an N vacancy near the interface of Si3N4 on polar Al0.25Ga0.75N surfaces (5.3 Å into the amorphous Si3N4 from interface 2, the N face, (000-1), of Al0.25Ga0.75N against Si3N4, total charge +2, reaction: H in the N vacancy → the vacancy + H on a nearby anion) was studied in HSE06 (remark: one path at one site in one model; a route with other bond changes is lower; the products have a lower arrangement; not checked against measurements), where its ETS − EFS equals 1.39 eV.
An ordered monolayer of the carboxylic acid C12H24O3 (R-COOH → RCOO* + ½ H2, R = 11-hydroxyundecyl) on bare Co(0001) was studied in r2SCAN+rVV10 on rev-vdW-DF2 geometries (remark: not checked against measurements; a small difference, which magnifies errors), where its energy change per molecule added on taking the packing density from 3.81 to 4.76 per nm² (negative if energy is released) equals -2.3 eV and its energy change per molecule added on taking the packing density from 4.76 to 5.44 per nm² (negative if energy is released) equals -3.1 eV.